W2IrNiCu2Al2 (P-4m2)
functional: PET-OMat-S (machine-learned potential)
remark: doubtful: it relaxed to a cell whose proportions differ from the given one's by over 8%
V/N: 14 Å^3/atom

InTiY2N (P4/mmm)
functional: DFT-HSE06
net spin moment: 0.4 μB per atom

AlNb2B6 (P6/mmm)
functional: r²SCAN+rVV10
V/N: 9 Å^3/atom

ilmenite-type cadmium metastannate, -0.75% uniaxial strain along [11-20]
functional: DFT (LDA)
V/N: 13 Å^3/atom

Al3Ga4N7 (R3m)
functional: DFT-r2SCAN
ΔH_f: -0.7 eV/atom

CuGdO2 (P63/mmc), -3% biaxial strain in the (0001) plane
functional: rigid-ion Morse (force field)
remark: doubtful: it relaxed to a cell whose proportions differ from the given one's by over 8%
V/N: 15 Å^3/atom

LiYAuTl (F-43m)
functional: vdW-DF
lowest ω_opt(Γ) (< 0 if imaginary): 96.90 cm^-1

Ag4CaP2 (Cmmm), +1.6% biaxial strain in the (001) plane, other dimensions held
functional: DFT-PBEsol
lowest ω_opt(Γ) (< 0 if imaginary): 69.28 cm^-1